Simulation summary

Compound & System & Functional & Remark & Result \\
\hline
a-InGaZnO (In:Ga:Zn = 10:1:1) & In atom (bonded to 6 O; 3.57 Å from the defect) at an O vacancy with one H 3.3 Å away (charge -1; as H on metal; the missing O was bonded to 2 Ga and 1 Zn; the metals nearest to the vacant site are Ga at 1.6 Å, In at 2.0 Å, Ga at 2.2 Å, Zn at 3.3 Å and In at 3.7 Å) & HSE06 on r2SCAN geometries & such values missed their lab check, which had only other elements; a learned potential made the glass; it may ionize in a larger cell; metals trap two of the electrons, and in HSE06 such forms are almost never as stable as charge +1; includes a lasting rearrangement of the glass & ¹¹⁵In nuclear quadrupole coupling constant (C_Q) 155 MHz \\
a-In-Zn-O (cation ratio In:Zn = 5:1) & In atom (bonded to 6 O at 2.12 to 2.36 Å), defect-free, quenched sample 3 & LAK on r2SCAN geometries & such values missed their lab check, which had only other elements; a learned potential made the glass; the sign means little, as η is near 1 & ¹¹⁵In nuclear quadrupole coupling constant (C_Q) 94 MHz \\
a-InGaZnO (In:Ga:Zn = 2:3:1) & In atom (bonded to 5 O; 2.74 Å from the defect) at an O vacancy holding two H (charge +2; as one H on metal and a hydroxyl; the missing O was bonded to 2 In and 2 Ga; nearest metals Ga at 1.9 Å, Ga at 2.4 Å, In at 2.5 Å, In at 3.0 Å and In at 3.4 Å) & LAK on r2SCAN geometries & such values missed their lab check, which had only other elements; a learned potential made the glass & ¹¹⁵In nuclear quadrupole coupling constant (C_Q) 223 MHz \\
a-InGaZnO (In:Ga:Zn = 3:2:1) & In atom (bonded to 6 O; 3.37 Å from the defect) at an O vacancy (charge +2; the missing O was bonded to 1 In, 1 Ga and 2 Zn; nearest metals Ga at 2.3 Å, Zn at 2.3 Å, Zn at 2.5 Å, In at 2.6 Å and Zn at 3.1 Å) & LAK on r2SCAN geometries & such values missed their lab check, which had only other elements; a learned potential made the glass & ¹¹⁵In nuclear quadrupole coupling constant (C_Q) 264 MHz \\
amorphous InGaZnO4 & In atom (bonded to 5 O; 3.58 Å from the defect) at an O vacancy holding one H (charge -1; as H on metal; the missing O was bonded to 3 In and 1 Zn; nearest metals In at 1.7 Å, Zn at 1.7 Å, In at 2.1 Å, In at 2.5 Å and Ga at 3.6 Å) & HSE06 on r2SCAN geometries & such values missed their lab check, which had only other elements; a learned potential made the glass; it may ionize in a larger cell; metals trap two of the electrons, and in HSE06 such forms are almost never as stable as charge +1 & ¹¹⁵In nuclear quadrupole coupling constant (C_Q) 229 MHz \\
a-In-Ga-O (cation ratio In:Ga = 3:1) & In atom (bonded to 6 O; to 7 O without the defect; 2.44 Å from the defect) at an O vacancy holding one H (charge +1; as H on metal; the missing O was bonded to 4 In; nearest metals In at 2.0 Å, In at 2.2 Å, In at 2.4 Å, In at 2.6 Å and In at 3.3 Å) & HSE06 on r2SCAN geometries & such values missed their lab check, which had only other elements; a learned potential made the glass & ¹¹⁵In nuclear quadrupole coupling constant (C_Q) -216 MHz \\
amorphous In-Ga-Zn oxide (In:Ga:Zn = 4:1:1) & In atom (bonded to 5 O; to 6 O without the defect; 3.69 Å from the defect) at an O vacancy holding two H (charge +2; as one H on metal and a hydroxyl; the missing O was bonded to 3 In; nearest metals In at 2.1 Å, In at 2.1 Å, In at 2.2 Å, In at 3.0 Å and In at 3.5 Å) & LAK on r2SCAN geometries & such values missed their lab check, which had only other elements; a learned potential made the glass; the structure isn't a minimum in HSE06; the sign means little, as η is near 1 & ¹¹⁵In nuclear quadrupole coupling constant (C_Q) -210 MHz \\
a-In-Zn-O (cation ratio In:Zn = 2:1) & In atom (bonded to 6 O; 3.82 Å from the defect) at an O vacancy holding one H (charge -1; as H on metal; the missing O was bonded to 3 In; nearest metals In at 1.9 Å, In at 2.0 Å, In at 2.7 Å, Zn at 3.0 Å and Zn at 3.1 Å) & LAK on r2SCAN geometries & such values missed their lab check, which had only other elements; a learned potential made the glass; it may ionize in a larger cell; metals trap two of the electrons, and in HSE06 such forms are almost never as stable as charge +1 & ¹¹⁵In nuclear quadrupole coupling constant (C_Q) -93 MHz \\
amorphous In-Ga-Zn oxide (In:Ga:Zn = 1:4:1) & In atom (with a share of the trapped electrons; neighbours O at 2.08, 2.17 and 2.19 Å; nearest metal Ga at 2.67 Å; 1.57 Å from the defect) at an O vacancy (charge 0; the missing O was bonded to 1 In, 1 Ga and 1 Zn; nearest metals Ga at 1.5 Å, In at 1.6 Å, Zn at 2.2 Å, Ga at 3.3 Å and Ga at 3.6 Å) & HSE06 on r2SCAN geometries & such values missed their lab check, which had only other elements; a learned potential made the glass & ¹¹⁵In nuclear quadrupole coupling constant (C_Q) -360 MHz; quadrupole asymmetry parameter η 0.46 \\
amorphous In-Ga-Zn oxide (In:Ga:Zn = 2:1:3) & In atom (bonded to 5 O; 3.75 Å from the defect) at an O vacancy (charge 0; the missing O was bonded to 1 In and 3 Zn; nearest metals In at 1.4 Å, Zn at 1.9 Å, Zn at 2.0 Å, Zn at 2.2 Å and Zn at 3.2 Å) & r²SCAN & such values missed their lab check, which had only other elements; a learned potential made the glass; the sign means little, as η is near 1 & ¹¹⁵In nuclear quadrupole coupling constant (C_Q) -147 MHz; quadrupole asymmetry parameter η 0.95 \\
a-InGaZnO (In:Ga:Zn = 5:1:3) & In atom (bonded to 5 O; 3.91 Å from the defect) at an O vacancy (charge 0; the missing O was bonded to 2 In and 2 Zn; nearest metals Zn at 1.6 Å, Zn at 1.7 Å, In at 2.0 Å, In at 2.3 Å and Ga at 3.3 Å) & LAK on r2SCAN geometries & such values missed their lab check, which had only other elements; a learned potential made the glass; the structure isn't a minimum in HSE06 & ¹¹⁵In nuclear quadrupole coupling constant (C_Q) 236 MHz \\
a-InGaZnO (In:Ga:Zn = 3:1:1) & In atom (bonded to 5 O; 3.91 Å from the defect) at interstitial H (charge -1; as H on metal; nearest metals In at 1.8 Å, In at 1.9 Å, In at 3.1 Å, In at 3.3 Å and Ga at 3.4 Å) & r²SCAN & such values missed their lab check, which had only other elements; a learned potential made the glass; usually not the lowest form at this charge & ¹¹⁵In nuclear quadrupole coupling constant (C_Q) 248 MHz; quadrupole asymmetry parameter η 0.53 \\